Calculated properties

[PBEsol] otherwise H-covered Si(001)-2×1, band of the bend of SiH bonded to Ge and two Si (2 modes per cell) at the reacting site after the step Si2H6(g) → Si2H5* + H* (at the two atoms of one dimer (bare Si and bare Ge)), 2.4 nm² cell (remark: not checked against measurements; the product may have lower forms; rough, from few k-points): in-plane IR intensity per cell (x + y) = 630 km/mol
[r2SCAN+rVV10] (101) surface of α-cristobalite SiO2 with 4.9 Q³ silanols/nm², band of the Si-O stretch of OH bonded to Si (mixed with the bend of OH bonded to Si; motion of the slab's own bonds; 3 modes per cell) at the reacting site before the step O-H* + MoOCl4 → O-MoOCl3* + HCl, 1.6 nm² cell (remark: not checked against measurements): IR intensity per cell from the dynamic dipole normal to the surface = 390 km/mol
[rev-vdW-DF2] β-Si3N4(10-10) (NH2: 4.5 nm⁻², NH: 4.5 nm⁻²), band of the Si-N stretch of NH2 bonded to Si (mixed with the motion of the slab's own bonds; 3 modes per cell), 1.3 nm² cell (remark: not checked against measurements): IR intensity per cell from the dynamic dipole normal to the surface = 190 km/mol